GFN1-xTB (tight binding) run on InGaP2 (Pmn21), -2.25% biaxial strain in the (001) plane finished: strain energy per atom = 7.756 meV per atom, avg. in-plane stress (+ = tension) = -2.357 GPa
PET-MAD-S 1.6 (machine-learned potential) run on Ba₂PbSnO₆ (#123), (001) in-plane biaxial strain of -2.25%, no out-of-plane cell relaxation finished: strain energy per atom = 17.14 meV per atom, avg. in-plane stress (+ = tension) = -8.604 GPa
MACE-MPA-0 (machine-learned potential) run on CuMnSb (#119), biaxial ε∥ = +2%, (001) plane finished: strain energy per atom = 4.099 meV per atom, avg. in-plane stress (+ = tension) = 1.710 GPa
SevenNet-0 (machine-learned potential) run on NiClI, isolated sheet, -1% in-plane biaxial strain finished: strain energy per atom = 1.537 meV per atom, mean in-plane 2D stress (positive = tensile) = -0.630 N/m